First-principles data

compound  symmetry  method  remark  result
NbSiO4  P1  r2SCAN  -  mean atomic volume 13.6 Å^3/atom
CuZnO2  Pnnm  r2SCAN+U  -  shear modulus μ 27 GPa; elastic modulus (E) 74 GPa
Mn2IrAl  Pm  r2SCAN  -  theoretical density 9.74 g cm⁻³; decomposition energy (negative if stable) 75 meV atom⁻¹; atomisation energy per atom 4.77 eV/atom; D(EF) 0.49 per eV per atom
CoGaB  P2/c  r2SCAN  the magnetic order is undecided  maximum local magnetic moment 0.52 μB; magnetisation μ0M 0.00 T; abs(P(EF)) 0.00 %; lowest energy among non-FM spin configurations, referenced to FM -4 meV per magnetic atom
VFe6Ir2Ga3  Imm2  r2SCAN+rVV10  -  mean atomic volume 12.6 Å^3/atom
AgPdF3  R-3c  r2SCAN  -  net spin moment 0.00 μB/atom
MgNi2GeO5  C2/m  r2SCAN+U  -  maximum local magnetic moment 1.70 μB; magnetisation μ0M 0.00 T; lowest energy among non-FM spin configurations, referenced to FM -51.7 meV per magnetic atom
Cu2MoO5  C2/m  r2SCAN+U  -  shear modulus μ 23 GPa; elastic modulus (E) 62 GPa